Computed values

CaCdI4 (C2/m) was studied in PBE+D3(BJ), where its average I-site bond length (3 nearest neighbors) equals 3.064 Å.